Calculated properties

Crystal  Space group  Functional  Result
Ag₂RbPSe₄  #121  r2SCAN+rVV10 shifted to the HSE06 gap  theoretical offset of the absorption onset above the band gap 1.17 eV; absorption threshold for vertical transitions at α = 10 μm⁻¹ 2.89 eV; absorption coefficient at 589 nm from direct transitions 0.027 per μm; theoretical maximum power conversion efficiency of a 0.5 μm thick solar cell from direct absorption 6.4 %
Ba2MnAs2  Ibam  r2SCAN+rVV10  electric field gradient (EFG) Vzz at barium nuclei -4.42 ×10²¹ V/m²; Ba quadrupolar asymmetry parameter ηQ 0.04; Ba quadrupolar coupling constant CQ (absolute value) 25.2 MHz; maximum barium nuclear quadrupole resonance (NQR) frequency 12.6 MHz; electric field gradient (EFG) Vzz at manganese nuclei -0.88 ×10²¹ V/m²; Mn quadrupolar asymmetry parameter ηQ 0.23
Y2NiPtSi4  Amm2  r2SCAN  Bader partial charge averaged over Y sites 1.72 e; Bader partial charge averaged over Ni sites -0.98 e; Bader partial charge averaged over Pt sites -2.33 e; Bader partial charge averaged over Si sites -0.03 e
CaAsO₂Cl  #11  r2SCAN  energy separation ΔE to the next valence band 0.85 eV